DFT results

Q: What does LAK on r2SCAN geometries give for an O atom (bonded to 2 In, 1 Ga and 1 Zn at 1.93 to 2.39 Å) in InGaZnO<sub>4</sub> (amorphous, low density, 5.24 g/cm³) (melt-quench model no. 7, without defects) (remark: such values missed their lab check; a learned potential made the glass)?
A: The C_Q(¹⁷O) is 2.16 MHz.